Calculated properties

We ran rev-vdW-DF2 on an ordered monolayer of the alkyne C20H38 (R-C≡CH → RCC* + ½ H2, R = octadecyl) on Ru(0001) (clean surface) (coverage 5.29 molecules nm⁻², 1 per surface cell) (remark: this kind of calculation missed its lab check; such tilts were far too large) and found that its tilt angle of the tails relative to the surface normal is 2 °.